Simulation summary

Compound; Symmetry; System; Functional; Remark; Surface energy [J/m²]; experiment
Ti₅GeSb₂; I4/mcm; (101)-oriented surface, t_film = 11.5 Å; r2SCAN+D3(BJ)-ATM; doubtful: it includes the strain energy of another functional's geometry; 1.8; -
TaNiGa; I4mm; (110)-oriented surface, t_film = 12.1 Å; PBEsol; -; 2.1; -
YbCu₂Si₂; I4/mmm; (100)-oriented surface, t_film = 3.9 Å; r2SCAN; doubtful; 1.5; -
A15 Fe; Pm-3n; (001) surface, 9.4 Å film; r2SCAN+rVV10; doubtful: it includes the strain energy of another functional's geometry; 2.7; Fe (δ, Im-3m): mean surface energy = 2.22 J/m² (high temperature, near melting point)
BaH₂TeO₂F₄; Pmn2₁; (100)-oriented surface, t_film = 16.4 Å; r2SCAN+D3(BJ)-ATM; -; 0.3; -
Ta3Ge2; P4/mbm; (100) surface, 10.2 Å film; HSE06; doubtful: it includes the strain energy of another functional's geometry; 2.2; -
Zr; Fm-3m; (110) surface, 14.2 Å film; PBEsol+SOC; -; 1.8; Zr (α (hcp), P63/mmc): mean surface energy = 1.9 J/m²
In₅P₂As₃; C2; (100)-oriented surface, t_film = 19.0 Å; PET-MAD-S 1.6 (machine-learned potential); -; 0.9; -
HfAu5Zn4; P4/mmm; (110) surface, 8.8 Å film; HSE06; doubtful: it includes the strain energy of another functional's geometry; 1.0; -
CoCr₂Se₄; C2/m; (001)-oriented surface, t_film = 16.3 Å; HSE06; doubtful: it includes the strain energy of another functional's geometry; 1.3; -
Li2CaI4; C2/m; (110) surface, 13.0 Å film; HSE06; -; 0.2; -
VAl₁₂; Im3̄; (001)-oriented surface, t_film = 3.8 Å; PET-OMat-S (machine-learned potential); -; 1.2; -
Pd₈Te; I4/mmm; (110)-oriented surface, t_film = 11.7 Å; HISS; doubtful: it includes the strain energy of another functional's geometry; 1.4; -
Bi₂Te₂Se; P2₁/m; (001)-oriented surface, t_film = 11.9 Å; LDA; doubtful: it includes the strain energy of another functional's geometry; 0.4; -
Zr₂PtPdGa₂; P6̄m2; (112̄0)-oriented surface, t_film = 4.5 Å; MACE-MPA-0 (machine-learned potential); -; 1.5; -
NaAlSe₂; C2/m; (001)-oriented surface, t_film = 16.9 Å; HSE06; -; 0.5; -
MgScCu₂Ga₂; P3̄m1; (112̄0)-oriented surface, t_film = 6.4 Å; HSE06; doubtful: it includes the strain energy of another functional's geometry; 1.4; -
TaVSi; Pnma; (001) surface, 15.7 Å film; PET-OMat-S (machine-learned potential); -; 2.7; -
MoPd₂; Cmcm; (100)-oriented surface, t_film = 12.3 Å; PBEsol; -; 2.6; -
CsCl-type VRu; -; (110)-oriented surface, t_film = 10.5 Å; PBEsol; -; 2.6; -
BeZnSn₂As₄; I4̄2m; (100)-oriented surface, t_film = 8.7 Å; PBEsol; -; 0.9; -
IrPdSi₂; Pmc2₁; (110)-oriented surface, t_film = 9.0 Å; r2SCAN; -; 1.6; -
Bi₂S₂Se; Immm; (010)-oriented surface, t_film = 13.8 Å; LDA; doubtful: it includes the strain energy of another functional's geometry; 0.3; -
UPAs; P4/nmm; (100)-oriented surface, t_film = 9.5 Å; PBEsol; -; 1.6; -
LaAgZn2; Pnma; (001) surface, 15.3 Å film; BLYP; doubtful: it includes the strain energy of another functional's geometry; 0.8; -
Ga3Al2N2Sb3; Cm; (010) surface, 3.8 Å film; vdW-DF3-opt2; doubtful: it includes the strain energy of another functional's geometry; 0.2; -
CaLaPt₄In₂; P6̄m2; (112̄0)-oriented surface, t_film = 6.9 Å; PET-OMAD-S (machine-learned potential); -; 1.0; -
CsAlH₂; Cmcm; (100)-oriented surface, t_film = 11.9 Å; PBEsol; -; 0.3; -
Y4RuIr2; R-3m; (0001) surface, 15.5 Å film; BLYP; doubtful: it includes the strain energy of another functional's geometry; 0.8; -
NbCoGe; Pnma; (001)-oriented surface, t_film = 14.2 Å; SevenNet-l3i5 (machine-learned potential); -; 2.1; -
UPdIn; P6̄2m; (101̄0)-oriented surface, t_film = 6.2 Å; PET-OMat-S (machine-learned potential); -; 1.2; -
Zr₂TiN; Immm; (100)-oriented surface, t_film = 9.9 Å; MACE-MPA-0 (machine-learned potential); -; 2.0; -